First-principles data

The C_O-Mg_Hf associate in ferroelectric orthorhombic HfO2 (charge +1, spin 1/2, on the O site with 3 Hf at a mean 2.10 Å, about C1 symmetry, nucleus: O with 1 C at 1.39 Å, 1 Mg at 2.13 Å and 2 Hf at 2.29 to 2.64 Å, 1.39 Å from the atom with the most spin) was studied in DD-PBE0 on HSE06 geometries (remark: the electron may be partly the host's own), where its a_iso(¹⁷O) equals -17.6 MHz, its anisotropic part b of the ¹⁷O hyperfine interaction (A∥ = a_iso + 2b) equals -20.2 MHz, its CQ(¹⁷O) equals -7.47 MHz and its integrated spin magnetization in the atom's Voronoi volume equals 0.113 electrons.

Ru_Sn in rutile SnO2 [P4_2/mnm, No. 136] (charge +1, spin 3/2, about D2h symmetry, nucleus: O with 1 Ru at 1.95 Å and 2 Sn at 2.11 to 2.13 Å, 1.95 Å from the atom with the most spin, mean of 4 alike) was studied in DD-PBE0 on HSE06 geometries, where its a_iso(¹⁷O) equals -3.38 MHz, its anisotropic part b of the ¹⁷O hyperfine interaction (A∥ = a_iso + 2b) equals -5.21 MHz, its CQ(¹⁷O) equals 5.95 MHz and its integrated spin magnetization in the atom's Voronoi volume equals 0.129 electrons.

Within DD-PBE0 on HSE06 geometries, Rh_Ge in rutile GeO2 (charge +1, spin 1, about D2h symmetry, nucleus: O with 3 Ge at 1.88 to 1.91 Å, 3.45 Å from the atom with the most spin, mean of 4 alike) is found to have an a_iso(¹⁷O) of -1.72 MHz, an anisotropic part b of the ¹⁷O hyperfine interaction (A∥ = a_iso + 2b) of -0.57 MHz, a CQ(¹⁷O) of 8.04 MHz and an integrated spin magnetization in the atom's Voronoi volume of 0.007 electrons.

Within PBEsol on HSE06 geometries, the F_O-N_O associate in bixbyite Y2O3 (charge +1, spin 1/2, about C1 symmetry, nucleus: O with 4 Y at 2.21 to 2.34 Å, 4.64 Å from the atom with the most spin) is found to have an a_iso(¹⁷O) of -5.57 MHz, an anisotropic part b of the ¹⁷O hyperfine interaction (A∥ = a_iso + 2b) of -4.13 MHz, a CQ(¹⁷O) of -0.60 MHz and an integrated spin magnetization in the atom's Voronoi volume of 0.026 electrons.